DFT results

Task: estimate the B3LYP-D4/C-PCM result for the intermediate in the aqueous oxidation of the Si-C bond of SiF3-CH3 (a cluster model of a low-k organosilicate) by H2O2 (3 further explicit waters, etchant at 1 mol/L, multistep oxidation; at this point: adduct).
Answer: Si-C distance (bond to the leaving group) 1.863 Å, Si-O distance (new bond) 1.846 Å and angle between the new bond and the bond to the leaving group 89 degrees

Task: estimate the ωB97X-D3(BJ) result for the reactant complex of the gas-phase ligand exchange Si(CH3)3(N(CH3)2) + AlH3 → SiH(CH3)2(N(CH3)2) + AlH2(CH3) (singlet).
Answer: Si-C distance (bond that the reaction breaks) 1.86 Å, Si-C Mayer bond order (bond that the reaction breaks) 1.20, Al-H distance (bond that the reaction breaks) 1.61 Å, Al-H Mayer bond order (bond that the reaction breaks) 0.94, Si-H distance (bond that the reaction forms) 3.28 Å and Si-H Mayer bond order (bond that the reaction forms) 0.00

Task: estimate the B3LYP-D4/C-PCM result for the second transition state in the aqueous oxidation of the Si-C bond of Si(OSiH3)3-CH3 (a cluster model of a low-k organosilicate) by H2O2 with F⁻ (3 further explicit waters, etchant at 1 mol/L, its parts already together, multistep oxidation; at this point: C-O forms, Si-C breaks, O-O breaks and H transfer).
Answer: Si-C distance (bond to the leaving group) 2.028 Å and magnitude of the imaginary frequency 587 cm-1

Q: What does B3LYP-D4/C-PCM give for the first transition state in the aqueous cleavage of the Si-C bond of Si(OH)3-C(SiH3)3 (a cluster model of SiC or SiCO) by HF (3 further explicit waters, etchant at 1 mol/L, associative path; at this point: Si-F forms)?
A: The Si-C distance (bond to the leaving group) is 1.909 Å, the magnitude of the imaginary frequency is 163 cm-1, the Si-F distance (forming bond) is 2.114 Å and the angle between the forming bond and the bond to the leaving group is 180 degrees.

Q: What does ωB97X-D3(BJ) give for gaseous Si(nPr)⁺ (singlet, cation of: propylsilicon)?
A: The Si-C distance (center to ligand) is 1.819 Å.

Task: estimate the ωB97X-D3(BJ) result for gaseous SiEtF2⁻ (singlet, anion of: ethyldifluorosilicon).
Answer: Si-C distance (center to ligand) 1.945 Å, Si-F distance (center to ligand) 1.692 Å, C-Si-F angle 97 degrees and F-Si-F angle 97 degrees

Q: What does ωB97X-D3(BJ) give for an intermediate of the gas-phase reaction CoCp(CO)2 + Si(CH3)(OSiH3)3 → Co(CH3)(CO)2 + Si(OSiH3)3(cyclo[CHCHCHCHCH]) (singlet, whose only reacting bonds are the old Co-C and the new Co-C; second reactant: a molecular model of a methyl; surface modeled: a low-k organosilicate)?
A: The Si-C distance (bond that the reaction forms) is 2.86 Å and the Si-C Mayer bond order (bond that the reaction forms) is 0.14.

Task: estimate the B3LYP-D4/C-PCM result for the first intermediate in the aqueous cleavage of the Si-C bond of SiF3-CH3 (a cluster model of a low-k organosilicate) by water (4 further explicit waters, in pure water, associative path; at this point: adduct).
Answer: Si-C distance (bond to the leaving group) 1.853 Å, Si-O distance (new bond) 1.906 Å and angle between the new bond and the bond to the leaving group 90 degrees

Task: estimate the ωB97X-D3(BJ) result for gaseous SiMe⁺ (singlet, cation of: methylsilicon).
Answer: Si-C distance 1.805 Å

Task: estimate the B3LYP-D4/C-PCM result for the second transition state in the aqueous oxidation of the Si-C bond of Si(OH)3-CH3 (a cluster model of a low-k organosilicate) by H2SO5 (3 further explicit waters, etchant at 1 mol/L, its parts already together, multistep oxidation; at this point: C-O forms, Si-C breaks, O-O breaks and 2 H transfers).
Answer: Si-C distance (bond to the leaving group) 2.040 Å and magnitude of the imaginary frequency 538 cm-1

Task: estimate the B3LYP-D4/C-PCM result for the second transition state in the aqueous cleavage of the Si-C bond of SiF3-CH3 (a cluster model of a low-k organosilicate) by HF with H3O⁺ (3 further explicit waters, etchant at 1 mol/L, its parts already together, associative path; at this point: Si-O forms, Si-C breaks and H transfer).
Answer: Si-C distance (bond to the leaving group) 2.021 Å, magnitude of the imaginary frequency 1017 cm-1, Si-O distance (forming bond) 3.017 Å and angle between the forming bond and the bond to the leaving group 59 degrees

Task: estimate the ωB97X-D3(BJ) result for the transition state of the gas-phase ligand exchange Ru(CH3)Cp(CO)2 + SiH2Cl2 → RuCpCl(CO)2 + SiH2ClCH3 (singlet path).
Answer: Si-C distance (forming bond) 1.88 Å and Si-C Mayer bond order (forming bond) 1.04

Task: estimate the ωB97X-D3(BJ) result for the gas-phase ligand-exchange TS for In(CH3)3 + SiH2Cl2 → InH(CH3)2 + SiHCl2CH3 (singlet path).
Answer: Si-C distance (forming bond) 1.98 Å and Si-C Mayer bond order (forming bond) 0.92

Task: estimate the ωB97X-D3(BJ) result for the product complex of the gas-phase reaction Ru(EtCp)2 + SiH(NH2)3 → RuH(EtCp) + Si(NH2)3(cyclo[C(CH2CH3)CHCHCHCH]) (singlet; second reactant: a molecular model of a hydride on nitride; surface modeled: silicon nitride).
Answer: Si-C distance (bond that the reaction forms) 1.90 Å and Si-C Mayer bond order (bond that the reaction forms) 0.91

Task: estimate the B3LYP-D4/C-PCM result for the first transition state in the aqueous cleavage of the Si-C bond of Si(OH)2F-CH2SiH3 (a cluster model of SiC or SiCO) by HF2⁻ (3 further explicit waters, etchant at 1 mol/L, associative path; at this point: Si-F forms and H transfer).
Answer: Si-C distance (bond to the leaving group) 1.849 Å, magnitude of the imaginary frequency 140 cm-1, Si-F distance (forming bond) 2.449 Å and angle between the forming bond and the bond to the leaving group 83 degrees

Q: What does B3LYP-D4/C-PCM give for the intermediate in the aqueous cleavage of the Si-C bond of Si(OH)3-CH2SiH3 (a cluster model of SiC or SiCO) by F⁻ with NH4⁺ (3 further explicit waters, etchant at 1 mol/L, its parts already together, associative path; at this point: adduct)?
A: The Si-C distance (bond to the leaving group) is 1.879 Å, the Si-F distance (new bond) is 1.841 Å and the angle between the new bond and the bond to the leaving group is 89 degrees.